r2SCAN on r2SCAN+rVV10 geometries predicts that Si in place of Hf at the 180° domain wall on (110) in polar orthorhombic (Pca21) HfO2 (with the tetragonal pattern reversed and the polar layers in register, charge 0, defect at (0, 0, 0) of the non-polar parent's cell, one defect per 73 Å² of wall) (remark: not checked against measurements) has a magnitude of ΔE between the domains on either side of the wall of 0.001 eV.

PBEsol on r2SCAN+rVV10 geometries gives Y substituting for Zr at the 180° domain wall on (100) in ferroelectric orthorhombic (Pca2_1) ZrO2 (same tetragonal distortion in both domains, no polar-layer offset, q = -1, defect at nonpolar parent coordinates (0, 0, 0), 51 Å² of DW per defect) (remark: not checked against measurements; uncorrected for its images' field, which can attract the wall) a magnitude of ΔE between the domains on either side of the wall of 0.004 eV.

r2SCAN on r2SCAN+rVV10 geometries predicts that La dopant on the Al sublattice at the (21-30)-plane 180° domain wall in wurtzite AlN (IDB* model, kink interval 2½ cells, step mechanism: kink motion, charge: 0, wall area per defect: 82 Å²) (remark: not checked against measurements) has a magnitude of ΔE between the domains on either side of the wall of 0.000 eV.

PBEsol on r2SCAN+rVV10 geometries predicts that Y substituting for Hf paired with an O vacancy at the 180° domain wall on (110) in polar orthorhombic (Pca2₁) Hf0.5Zr0.5O2 (tetragonal pattern of opposite sign on the two sides, aligned polar layers, cation types alternating layer by layer along c, two-site defect carrying charge +1 at (0, 0, 0) and (0.25, -0.25, -0.25) in the high-symmetry nonpolar cell, 3-coordinate O position, 1 defect per 74 Å² of DW) (remark: not checked against measurements; the defect changes its form as the wall passes; uncorrected for its images' field, which can attract the wall) has a magnitude of ΔE between the domains on either side of the wall of 0.097 eV.

r2SCAN on r2SCAN+rVV10 geometries gives Al substituting for Zr paired with an O vacancy at the 180° domain wall on (100) in polar orthorhombic (Pca2₁) ZrO2 (tetragonal mode unflipped at the wall, zero polar-layer shift, total defect charge +1, sites (0, 0, 0) and (0.25, -0.25, 0.25) of the nonpolar prototype cell, 3-fold O site, areal pair density 1/(51 Å²)) (remark: not checked against measurements; the defect partly reverses its neighbours; uncorrected for its images' field, which can attract the wall) a magnitude of ΔE between the domains on either side of the wall of 0.195 eV.

r2SCAN+rVV10 gives La substituting for Hf paired with an O vacancy at the 180° domain wall on (100) in polar orthorhombic (Pca2₁) HfO2 (with the tetragonal pattern reversed and the polar layers in register, charge +1, defect at (0, 0, 0) and (0.25, -0.25, 0.25) of the non-polar parent's cell, 3-fold O site, one defect per 51 Å² of wall) (remark: not checked against measurements; the defect's form is only metastable; uncorrected for its images' field, which can attract the wall) a magnitude of ΔE between the domains on either side of the wall of 0.012 eV.

PBEsol on r2SCAN+rVV10 geometries predicts that V_O at the 180° (100) DW in polar o-phase HfO2 (Pca2_1) (tetragonal mode preserved across the wall, polar layers in registry, charge state +2, defect at (0.25, 0.25, 0.25) in the nonpolar parent cell, 4-fold coordinated O site, one defect per 51 Å² of wall) (remark: not checked against measurements; uncorrected for its images' field, which can attract the wall) has a magnitude of ΔE between the domains on either side of the wall of 0.014 eV.

r2SCAN on r2SCAN+rVV10 geometries predicts that Al in place of Hf paired with a vacancy of O at the 180° domain wall on (110) in polar orthorhombic (Pca21) Hf0.5Zr0.5O2 (with the tetragonal pattern reversed and the polar layers in register, cations ordered in planes that alternate along c, charge +1, defect at (0, 0, 0) and (0.25, -0.25, -0.25) of the non-polar parent's cell, 3-fold O site, one defect per 74 Å² of wall) (remark: not checked against measurements; uncorrected for its images' field, which can attract the wall; the defect changes its form as the wall passes) has a magnitude of ΔE between the domains on either side of the wall of 0.595 eV.

HSE06 on r2SCAN+rVV10 geometries predicts that La substituting for Hf paired with an O vacancy at the 180° domain wall on (100) in polar orthorhombic (Pca2₁) Hf0.5Zr0.5O2 (tetragonal pattern of opposite sign on the two sides, aligned polar layers, cation types alternating layer by layer along c, two-site defect carrying charge +1 at (0, 0, 0) and (0.25, -0.25, -0.25) in the high-symmetry nonpolar cell, 3-coordinate O position, 1 defect per 51 Å² of DW) (remark: not checked against measurements; the defect partly reverses its neighbours; the defect changes its form as the wall passes; uncorrected for its images' field, which can attract the wall) has a magnitude of ΔE between the domains on either side of the wall of 0.129 eV.

LDA on r2SCAN+rVV10 geometries predicts that Gd replacing a host Hf atom at the head-to-tail 90° domain wall lying in the (011) plane of orthorhombic HfO2 (Pca2_1, No. 29) (twin domains related by (a,c,b), b and c interchanged, defect charge -1, site (0, 0, 0) of the nonpolar parent cell, 74 Å² of wall per defect) (remark: not checked against measurements; the periodic cell distorts the wall's potential step; uncorrected for its images' field, which can attract the wall) has a magnitude of ΔE between the domains on either side of the wall of 0.001 eV.

LDA on r2SCAN+rVV10 geometries gives Zr substituting for Hf at the 180° domain wall on (100) in ferroelectric orthorhombic (Pca2_1) HfO2 (same tetragonal distortion in both domains, no polar-layer offset, q = 0, defect at nonpolar parent coordinates (0.5, 0, 0.5), 51 Å² of DW per defect) (remark: not checked against measurements) a magnitude of ΔE between the domains on either side of the wall of 0.001 eV.

r2SCAN on r2SCAN+rVV10 geometries gives Al substituting for Hf paired with an O vacancy at the 180° domain wall on (100) in polar orthorhombic (Pca2₁) HfO2 (with the tetragonal pattern reversed and the polar layers in register, charge +1, defect at (0, 0, 0) and (-0.25, -0.25, -0.25) of the non-polar parent's cell, 3-fold O site, one defect per 51 Å² of wall) (remark: not checked against measurements; the defect partly reverses its neighbours; uncorrected for its images' field, which can attract the wall; the defect changes its form as the wall passes) a magnitude of ΔE between the domains on either side of the wall of 0.003 eV.